CuAu-ordered Al0.5Ga0.5N [P-4m2] was studied in RPA@r²SCAN, where its mixing enthalpy with respect to F-43m GaN and F-43m AlN equals 3.978 meV atom⁻¹.

Within RPA@r²SCAN, ordered Al0.75Ga0.25N [P-43m] is found to have a mixing enthalpy with respect to F-43m GaN and F-43m AlN of -0.177 meV atom⁻¹.